DFT results

a-InGaZnO$_4$ (cooling rate 270 K/ps), O atom (bonded to 2 In and 1 Zn; 3.45 Å from the defect) at an O vacancy holding one H (charge -1; as H on metal; the missing O was bonded to 1 In and 3 Zn; nearest metals In at 1.6 Å, In at 1.8 Å, Zn at 2.0 Å, Zn at 3.6 Å and In at 3.9 Å)
functional: HSE06 on r2SCAN geometries
remark: such values missed their lab check; a learned potential made the glass; metals trap two of the electrons, and in HSE06 such forms are almost never as stable as charge +1; includes a lasting rearrangement of the glass
quadrupole coupling C_Q of ¹⁷O: 3.80 MHz

hydroxylated monoclinic HfO$_2$($\bar{1}$11) surface (2.3 terminal OH/nm², 2.3 bridging OH/nm²), C atom (in C4H10Al; bonded to 3 H and C; one of 2 alike) of the adsorbed product of the step O-H* + AlEt3 → O-AlEt2* + C2H6, θ = 0.76 nm⁻²
functional: PBEsol ΔSCF on r2SCAN+rVV10 geometries
remark: its lab check passed, but had no case like this; the product may have lower forms
core-level C 1s binding energy (from the vacuum level of the adsorbate-free surface, calibrated to one measured line): 289.52 eV

the reaction NH3* + F* → NH2* + HF* on Co/Si-terminated CoSi(100)
functional: harmonic transition-state theory on optB88-vdW//rev-vdW-DF2
remark: the same calculation in rev-vdW-DF2 missed its lab check on barriers
log10 of the forward rate constant in s⁻¹ (200 °C, per site at unit coverages): -0.9
log10 of the forward rate constant in s⁻¹ (300 °C, per site at unit coverages): 1.5
log10 of the forward rate constant in s⁻¹ (400 °C, per site at unit coverages): 3.1
log10 of the backward rate constant in s⁻¹ (300 °C, per site at unit coverages): 10.9

bare TiN(100), reaction Si2Cl6 → SiCl3* + SiCl3*, 1.16 nm² cell
functional: rev-vdW-DF2//r2SCAN+rVV10
remark: r2SCAN+rVV10 missed its lab check on barriers; the adsorbed molecule has a nearly broken bond
activation barrier (from the adsorbed state): 0.54 eV

HfN (space group Fm-3m), randomly placed S atoms on N sites, 2.9 per 100 lattice sites, or 6% of the N sites
functional: LDA on PBEsol geometries
density of states at the Fermi level: 0.30 states/(eV atom)

dissociation of adsorbed CH$_3$C(CH)CH$_2$ into adsorbed CH$_2$C(CH)CH$_2$ and H on the Al/Rh-terminated RhAl(110) surface
functional: r2SCAN+rVV10//rev-vdW-DF2
remark: not checked against measurements
reaction energy (each species adsorbed separately): 0.34 eV

dehydrated a-SiO$_2$ (strained, exposed Si sites, 1.4 free OH nm⁻²), Si atom (in SiH3; bonded to 3 H, and to O of the surface) of reacted SiH4 (split into SiH3 (on O) and H (on Si)), θ = 0.69 nm⁻²
functional: r2SCAN ΔSCF on r2SCAN+rVV10 geometries
remark: its lab check passed, but had no case like this; one small patch, and a learned potential made the glass; the surface is metastable, as it has a lower form; other products may be lower
core-level Si 2p3/2 binding energy (from the vacuum level of the adsorbate-free surface, calibrated to one measured line): 107.71 eV
core-level Si 2p3/2 binding-energy shift (relative to the substrate's own line): -1.10 eV
initial-state part of the Si 2p3/2 shift (relative to the substrate's own line): -1.13 eV
final-state (screening) part of the Si 2p3/2 shift (relative to the substrate's own line): 0.03 eV

gaseous Si(O)HMe, name: hydrido(methyl)oxosilicon
functional: binary-encounter-Bethe (BEB) theory on Hartree-Fock orbitals with an ωB97M-V threshold
remark: not checked against measurements
total electron-impact ionization cross section at 100 eV: 7.40 Å²
total electron-impact ionization cross section at 200 eV: 5.94 Å²
total electron-impact ionization cross section at 500 eV: 3.51 Å²
total electron-impact ionization cross section at 1000 eV: 2.13 Å²

amorphous Si$_3$N$_4$ with 4.3 NH$_2$ and 4.3 NH per 100 Å² of surface, reaction N-H* + MoO2Cl2 → N-MoO2Cl* + HCl at a full inhibitor layer of benzoic acid (bound by PhCOOH + NH2* → C7H5O2* + NH3; 4.3 per nm²), cell footprint 1.16 nm², gas pressure set to 10 Pa
functional: transition-state theory on rev-vdW-DF2//r2SCAN+rVV10
remark: not checked against measurements; an unconfirmed saddle; its edge-sharing tetrahedra may be unusually reactive; one patch of a glass that a learned potential made; the slab has a lower form; with estimated vibrations
Arrhenius activation energy of the reaction from the adsorbed state (400 °C): 2.46 eV
log10 of the rate constant of the reaction from the adsorbed state in s⁻¹ (400 °C): -6.1
log10 of the reaction probability per collision (400 °C): -21.1

diamond-cubic Ge (space group Fd-3m), interstitial F next to interstitial H, in its lowest form at each charge
functional: r2SCAN
relaxation volume (charge 0): 19.7 Å³
slope of the formation energy with tensile biaxial strain in the (001) plane (charge 0): -115 meV/%
slope of the formation energy with tensile strain under uniaxial stress along [110] (charge 0, minimum over orientations): -69 meV/%
slope of the formation energy with tensile strain under uniaxial stress along [110] (charge 0, maximum over orientations): -43 meV/%

Sc(CH3NC(CH3)NCH2)(Me-amd)2 adsorbed on Al/Sc-terminated Al3Sc(111), Me-amd: N,N'-dimethylacetamidinate
functional: rev-vdW-DF2
shortest bond from adsorbate Sc to surface Al: 2.97 Å
shortest bond from adsorbate Sc to surface Sc: 3.66 Å
shortest bond from adsorbate C to surface Al: 2.25 Å
shortest bond from adsorbate C to surface Sc: 2.53 Å
shortest bond from adsorbate H to surface Sc: 2.25 Å
shortest bond from adsorbate N to surface Al: 1.98 Å

Al3 Ni5 (space group Cmmm, No. 65)
functional: optB88-vdW//rev-vdW-DF2
harmonic enthalpy of formation at 298 K: -0.570 eV/atom

one Au atom on free-standing monolayer 1H-WS2 with one S vacancy in the upper face
functional: RPBE on r2SCAN+rVV10 geometries
remark: the same calculation in r2SCAN+rVV10 missed its lab check
binding energy (at its deepest site, against the free atom, positive if bound): 1.58 eV
energy relative to the free atom (at the transition state for passing through): 5.27 eV
energy relative to an adatom on the pristine sheet (at its deepest site): -1.33 eV
energy relative to an adatom on the pristine sheet (at the transition state for passing through): 5.53 eV

cyclo[CH(SiCl)CHCHCHCH](a) → cyclo[CH(Si)CHCHCHCH](a) + Cl(a) step on a CoSi$_2$(111) slab with Si termination
functional: r2SCAN+rVV10//rev-vdW-DF2
remark: the same calculation in rev-vdW-DF2 missed its lab check
activation barrier from the adsorbed reactant: 0.88 eV

amorphous indium-zinc oxide (1:3 In:Zn), Zn atom (bonded to 4 O; 2.29 Å from the defect) at interstitial H (charge +1; as a hydroxyl; nearest metals Zn at 2.3 Å, Zn at 2.4 Å, Zn at 2.5 Å, Zn at 2.6 Å and Zn at 2.7 Å)
functional: r2SCAN
remark: such values missed their lab check; a learned potential made the glass
quadrupole coupling C_Q of ⁶⁷Zn: -23.5 MHz
field-gradient asymmetry η: 0.49

the gas-phase reaction Sn(tBu)(NMe2)3 + HF → SnF(NMe2)3 + isobutane
functional: ωB97M-V//PBE0-D3(BJ)
remark: not checked against measurements; the barrier from the reactants' complex may be much higher
activation enthalpy at 298 K (one step, from separated reactants): 99.4 kJ/mol
Gibbs energy of activation at 298 K and 1 bar (one step, from separated reactants): 146 kJ/mol
Gibbs energy of activation at 500 K and 1 bar (one step, from separated reactants): 177 kJ/mol
Gibbs energy of activation at 700 K and 1 bar (one step, from separated reactants): 207 kJ/mol

amorphous indium-zinc oxide (1:2 In:Zn), O atom (bonded to 1 In and 3 Zn; 2.99 Å from the defect) at an O vacancy holding one H (charge -1; as H on metal; the missing O was bonded to 4 In; nearest metals In at 1.9 Å, In at 2.2 Å, In at 2.3 Å, In at 2.7 Å and Zn at 2.9 Å)
functional: HSE06 on r2SCAN geometries
remark: such values missed their lab check; a learned potential made the glass; it may ionize in a larger cell; metals trap two of the electrons, and in HSE06 such forms are almost never as stable as charge +1
quadrupole coupling C_Q of ¹⁷O: -3.21 MHz

HfSiO$_4$ (hafnium silicate) (space group I4$_1$/amd, No. 141), vacancy–vacancy complex (v$_\text{O}$–v$_\text{O}$), charge +1, spin 1/2, about C2v symmetry, nucleus: O with 1 Si at 1.63 Å and 2 Hf at 2.14 to 2.22 Å, 3.51 Å from the atom with the most spin, mean of 4 alike
functional: HSE06
net p spin on the atom (in its PAW sphere): 0.006 electrons

ligand redistribution PtF6(g) + AlCl3(g) → PtClF5(g) + AlCl2F(g)
functional: PW6B95-D3(BJ)//ωB97X-D3(BJ)
remark: not checked against measurements; strong spin-orbit coupling is left out
reaction enthalpy at 298 K: -108.1 kJ/mol

isolated neutral Kr–Sb atom pair, lowest-energy spin-unrestricted solution found
functional: scalar-relativistic r2SCAN
expectation value of S² (3.5 Å apart): 3.75
expectation value of S² (3.75 Å apart): 3.75

gas-phase protolysis MoCp(CO)2(NO) + HCOOH → Mo(HCOO)(CO)2(NO) + CpH
functional: PW6B95-D3(BJ)//ωB97X-D3(BJ)
remark: the same calculation in ωB97M-V missed its lab check on transition metals' reaction enthalpies
reaction enthalpy at 298 K: 97.7 kJ/mol

aqueous conversion of [Sr(HPO4)(H2O)7] (square antiprismatic, singlet, ligand bound by 1 phosphoryl O, protonated at phosphoryl O) to [Sr(HPO4)(H2O)6] (pentagonal bipyramidal, singlet, ligand bound by 1 phosphoryl O, protonated at phosphoryl O), balanced by liquid water; ligand, in any protonation state: phosphate
functional: r2SCAN-D4/SMD//B3LYP-D4 with no outer waters
remark: not checked against measurements
standard Gibbs energy change at 25 °C: 12.4 kJ/mol

aqueous Si-Ge scission with F⁻ as the etching species (SiH$_2$F-GeH$_3$ cluster for SiGe), 3 additional explicit water molecules, 1 M etchant, associative mechanism
functional: ωB97M-V/SMD//B3LYP-D4
remark: this method missed its lab check
electronic energy of the reactant complex relative to the separated reactants: -19.4 kJ/mol
electronic energy of the first intermediate relative to the separated reactants (adduct): -69.1 kJ/mol
electronic energy of the second transition state relative to the separated reactants (Si-O forms): -26.6 kJ/mol
electronic energy of the second intermediate relative to the separated reactants (adduct): -29.2 kJ/mol
electronic energy of the third transition state relative to the separated reactants (Si-Ge breaks): -24.6 kJ/mol
electronic energy of the third intermediate relative to the separated reactants (with the bond broken and a new group on the center): -42.5 kJ/mol

W (tungsten) (space group Im$\bar{3}$m, No. 229), Rh substituting for W at the unstable stacking fault for 1/2[1$\bar{1}$1] slip on (110)
functional: r2SCAN
remark: not checked against measurements
segregation energy (on the site nearest the fault plane, negative if bound): -1.079 eV
change in the fault energy per 1% of sites (estimated for a dilute random solution): -65.0 mJ/m²

amorphous In-Ga-Zn-O (In:Ga:Zn = 3:1:2), In atom (bonded to 5 O at 2.05 to 2.32 Å), defect-free, melt-quenched sample 1
functional: r2SCAN with semicore states
remark: such values missed their lab check, which had only other elements; a learned potential made the glass
quadrupole coupling C_Q of ¹¹⁵In: -459 MHz

OH on Se's site in free-standing monolayer 2H-MoSe2
functional: HSE06
most stable charge with Fermi level in mid gap: 1 e
highest stable charge: 1 e
lowest stable charge: 0.00 e

CsCl-type RuSi(110) slab with Ru/Si termination and a NH$_2$ adsorbate layer, A = 0.97 nm²
functional: rev-vdW-DF2
work function (1.0 per nm²): 4.58 eV
mean Bader charge per adsorbate (1.0 per nm²): -0.63 e
work function (4.1 per nm²): 3.30 eV
mean Bader charge per adsorbate (4.1 per nm²): -0.66 e
work function (6.2 per nm²): 2.92 eV
mean Bader charge per adsorbate (6.2 per nm²): -0.68 e

third transition state in the aqueous oxidation of the Ge-Si bond of Ge(SiH3)(OH)2-SiH3 (a cluster model of SiGe) by H2O2 with HF, 3 further explicit waters, etchant at 1 mol/L, its parts already together, multistep oxidation; at this point: Ge-Si breaks and H transfer
functional: ωB97M-V/SMD//B3LYP-D4
Ge-Si Wiberg bond order (bond to the leaving group): 0.62
intrinsic atomic orbital charge on the central Ge: 0.65 e
intrinsic atomic orbital charge on the leaving Si: 0.81 e

beta-tungsten monoboride
functional: LAK
remark: not checked against measurements
ballistic conductance per area (across the (001) plane): 1.22 ×10¹⁵ S/m²
ballistic conductance per area (across the (100) plane): 0.913 ×10¹⁵ S/m²
ballistic conductance per area (across the (010) plane): 0.976 ×10¹⁵ S/m²
ballistic conductance per area (across the (110) plane): 0.933 ×10¹⁵ S/m²
ballistic conductance per area (across the (101) plane): 1.04 ×10¹⁵ S/m²
ballistic conductance per area (across the (011) plane): 1.19 ×10¹⁵ S/m²

decomposition of surface-bound CHCHCCHCHC to surface-bound CCHCHCCHC and hydrogen adatom on Co(0001)
functional: rev-vdW-DF2
C-H distance in the transition state (breaking bond): 1.68 Å
magnitude of the transition state's imaginary frequency (rigid slab): 738 cm-1
net Bader charge on the adsorbate in the transition state: -1.40 e
zero-point correction to the forward barrier: -0.12 eV

dissociative attachment process e + GaH$_2$F → F⁻ + GaH$_2$ in the gas phase
functional: ωB97M-V//ωB97X-D3(BJ)
remark: not checked against measurements
thermochemical threshold energy at 0 K: 2.31 eV

perovskite modification of SrTiO$_3$, (001) film clamped to the lattice of BaSnO3, space group Ima2, pseudocubic axes a ≤ b, single domain at 0 K and fixed strain
functional: PBEsol
remark: the same calculation in r2SCAN+rVV10 missed its lab check; the cell is polar, so this may be a frozen ferroelectric's response; omits the quantum motion that keeps real SrTiO3 non-polar
permittivity between fields of ±1 MV/cm (normal to the film): 38.5
polarization induced by 1 MV/cm (normal to the film): 3.32 μC/cm²
energy density stored at 1 MV/cm (normal to the film): 1.65 J/cm³